First-principles data

amorphous InGaZnO4 (cooled at 270 K/ps), O atom (bonded to 3 In; 2.84 Å from the defect) at interstitial H (charge -1; as H on metal; nearest metals In at 1.8 Å, In at 1.9 Å, In at 2.6 Å, Zn at 3.2 Å and In at 3.6 Å) by LAK on r2SCAN geometries (remark: such values missed their lab check; a learned potential made the glass; usually not the lowest form at this charge) -> nuclear quadrupole coupling constant C_Q of ¹⁷O 3.92 MHz